Computed values

Calculations on AgY2Zn8In [Pmmm] with PBE+SOC yield a density of states within about 0.4 eV of the Fermi level of 0.447 states/eV per atom.
With RPBE, we obtain for Ti3VO8 [P-4m2] (remark: doubtful) a density of states within about 0.4 eV of the Fermi level of 0.238 states/eV per atom and a spin polarisation near the Fermi level of 94.31 %.
Calculations on TiMoS5 [Pmn21] (at 4 GPa) with GFN1-xTB (tight binding) yield a density of states within about 0.4 eV of the Fermi level of 0.731 states/eV per atom.
With LDA, we obtain for CaLaAuSi3 [Amm2] (-2.25% biaxial strain in the (001) plane, other dimensions held) (remark: doubtful) a density of states within about 0.4 eV of the Fermi level of 0.440 states/eV per atom and an energy relative to the unstrained cell of 13.25 meV/atom.
Calculations on W2MoReSe8 [P3m1] (at 4 GPa) with PBE yield a density of states within about 0.4 eV of the Fermi level of 0.245 states/eV per atom and a largest spin moment on one atom of 0.000 μB.
With revTPSS, we obtain for hcp nickel [P63/mmc] (no spin) (remark: doubtful: the average over energy may be far from the value at the Fermi level itself, and can even change the other way) a density of states within about 0.4 eV of the Fermi level of 2.222 states/eV per atom.
With PBE, we obtain for TaV4WC6 [P-6] (-1.6% biaxial strain in the (0001) plane) a density of states within about 0.4 eV of the Fermi level of 0.834 states/eV per atom.
Calculations on MgNiCr4O8 [F-43m] (+3.6% biaxial strain in the (111) plane) with LDA (remark: doubtful) yield a density of states within about 0.4 eV of the Fermi level of 0.605 states/eV per atom and a spin polarisation near the Fermi level of 13.77 %.
With r2SCAN, we obtain for HfTi7Si8 [Pm] (-0.8% uniaxial strain along [100]) a density of states within about 0.4 eV of the Fermi level of 0.353 states/eV per atom, an energy relative to the unstrained cell of 0.841 meV/atom and a uniaxial stress, positive in tension of -2.251 GPa.
With r2SCAN+rVV10, we obtain for MoPt2Si3 [Pmc21] a density of states within about 0.4 eV of the Fermi level of 0.197 states/eV per atom.
Calculations on ZrTi6PtSi8 [Pm] (at 5 GPa) with PBEsol yield a density of states within about 0.4 eV of the Fermi level of 0.496 states/eV per atom.
Calculations on Ta5Nb5N12 [P321] with PBEsol (remark: doubtful) yield a density of states within about 0.4 eV of the Fermi level of 0.282 states/eV per atom.
With LDA, we obtain for Hf4AuCuAl6 [C2/m] a density of states within about 0.4 eV of the Fermi level of 0.654 states/eV per atom.
Calculations on Hf2ZrC3 [Cmcm] with r2SCAN yield a density of states within about 0.4 eV of the Fermi level of 0.118 states/eV per atom.
Calculations on Al6As [R-3m] with r2SCAN+SOC yield a density of states within about 0.4 eV of the Fermi level of 0.325 states/eV per atom.
Calculations on Cd4CuGaO6 [P2/m] (at 6 GPa) with PBEsol yield a density of states within about 0.4 eV of the Fermi level of 0.170 states/eV per atom.